PBEsol on HSE06 geometries gives a fluorine-for-oxygen substitution (FO) in monoclinic HfZrO4 (hafnium zirconium oxide) (space group No. 7) (polar orthorhombic phase, Hf and Zr in alternate (001) planes, charge 0, spin 1/2, on the O site with 1 Hf and 2 Zr at a mean 2.11 Å, about C1 symmetry, nucleus: O with 2 Zr at 2.01 to 2.21 Å and 1 Hf at 2.09 Å, 2.21 Å from the atom with the most spin) a ¹⁷O isotropic hyperfine coupling constant of -2.94 MHz, an A_dip(¹⁷O) (A∥ = A_iso + 2A_dip) of -3.00 MHz, an electric quadrupole interaction constant eQV_zz/h of O-17 of 1.30 MHz and an atomic spin population (Voronoi partitioning) of 0.049 electrons. r²SCAN on HSE06 geometries predicts that a hydrogen interstitial defect adjacent to a carbon-for-oxygen substitution (H_i–C_O) in baddeleyite (ZrO2) (charge 0, spin 1/2, on the O site with 3 Zr at a mean 2.09 Å, about C1 symmetry, nucleus: O with 4 Zr at 2.14 to 2.27 Å, 2.63 Å from the atom with the most spin) (remark: this charge is never the stable one; in a test radical the isotropic part was over 25% off the all-electron value) has a ¹⁷O isotropic hyperfine coupling constant of -9.39 MHz and an A_dip(¹⁷O) (A∥ = A_iso + 2A_dip) of -4.50 MHz. PBEsol on HSE06 geometries predicts that an antimony-for-aluminum substitution (SbAl) in corundum (Al2O3) (charge +1, spin 1/2, about C3 symmetry, nucleus: O with 3 Al at 1.85 to 1.97 Å and 1 Sb at 2.04 Å, 2.04 Å from the atom with the most spin, mean of 3 alike) (remark: this charge is never the stable one) has a ¹⁷O isotropic hyperfine coupling constant of -103 MHz, an A_dip(¹⁷O) (A∥ = A_iso + 2A_dip) of -25.4 MHz, an electric quadrupole interaction constant eQV_zz/h of O-17 of 2.53 MHz and an atomic spin population (Voronoi partitioning) of 0.152 electrons. r²SCAN on HSE06 geometries predicts that a phosphorus-for-silicon substitution adjacent to a boron-for-silicon substitution (PSi–BSi) in quartz (SiO2) (space group No. 154) (charge -1, spin 1/2, about C1 symmetry, nucleus: O with 1 B at 1.46 Å and 1 Si at 1.59 Å, 3.82 Å from the atom with the most spin) (remark: this charge is never the stable one; in a test radical the isotropic part was over 25% off the all-electron value) has a ¹⁷O isotropic hyperfine coupling constant of -7.34 MHz and an A_dip(¹⁷O) (A∥ = A_iso + 2A_dip) of -2.48 MHz.